First-principles data

r2SCAN on HSE06 geometries predicts that an As_N center in gallium nitride (charge +1, spin 1/2, about C1 symmetry, nucleus: N with 4 Ga at 1.93 to 1.97 Å, 3.2 Å from the atom with the most spin) (remark: the sign means little, as η is near 1) has a ¹⁴N quadrupole coupling constant e²qQ/h of -0.34 MHz. r2SCAN on HSE06 geometries predicts that a vacancy of B in h-BN (space group P63/mmc) (at the measured lattice, charge -2, spin 1/2, about Cs symmetry, nucleus: N with 3 B at 1.44 to 1.49 Å, 2.47 Å from the atom with the most spin, mean of 2 alike) has a ¹⁴N quadrupole coupling constant e²qQ/h of -0.13 MHz and a net unpaired spin inside the atomic Voronoi polyhedron of 0.023 electrons. r2SCAN on HSE06 geometries gives Sb on Si's site next to interstitial N in diamond cubic Si (space group Fd-3m) (charge +1, spin 1/2, about Cs symmetry, nucleus: N with 3 Si at 1.73 to 1.77 Å, part of the defect, 1.73 Å from the atom with the most spin) (remark: sensitive to the k-mesh) a ¹⁴N quadrupole coupling constant e²qQ/h of -2.47 MHz and a net unpaired spin inside the atomic Voronoi polyhedron of 0.022 electrons. r2SCAN on HSE06 geometries gives Al on N's site in wurtzite AlN (space group P63mc) (charge +1, spin 3/2, about C3v symmetry, nucleus: N with 4 Al at 1.88 to 1.89 Å, 2.95 Å from the atom with the most spin, mean of 3 alike) a ¹⁴N quadrupole coupling constant e²qQ/h of 0.38 MHz and a net unpaired spin inside the atomic Voronoi polyhedron of 0.098 electrons. r2SCAN on HSE06 geometries gives the B_Si-P_Si associate in β-silicon nitride (space group P63/m) (charge -1, spin 1/2, about C1 symmetry, nucleus: N with 1 P at 1.71 Å and 2 Si at 1.74 to 1.75 Å, 1.71 Å from the atom with the most spin) (remark: this charge is never the stable one) a ¹⁴N quadrupole coupling constant e²qQ/h of -2.80 MHz and a net unpaired spin inside the atomic Voronoi polyhedron of 0.070 electrons. r2SCAN on HSE06 geometries predicts that C on N's site next to a vacancy of O in Si2N2O (space group Cmc21) (charge +2, spin 1/2, about C1 symmetry, nucleus: N with 3 Si at 1.71 to 1.74 Å, 2.84 Å from the atom with the most spin) has a ¹⁴N quadrupole coupling constant e²qQ/h of -2.01 MHz and a net unpaired spin inside the atomic Voronoi polyhedron of 0.034 electrons. r2SCAN on HSE06 geometries predicts that the N_O-F_i associate in alpha-quartz silica (charge -1, spin 1/2, about C1 symmetry, nucleus: N with 2 Si at 1.69 to 1.73 Å, part of the defect and with the most spin) has a ¹⁴N quadrupole coupling constant e²qQ/h of 5.02 MHz and a net unpaired spin inside the atomic Voronoi polyhedron of 0.837 electrons. r2SCAN on HSE06 geometries gives the N_O-N_O associate in α-alumina (charge -1, spin 1/2, about C1 symmetry, nucleus: N with 4 Al at 1.87 to 1.99 Å, part of the defect and with the most spin) a ¹⁴N quadrupole coupling constant e²qQ/h of 4.35 MHz and a net unpaired spin inside the atomic Voronoi polyhedron of 0.604 electrons.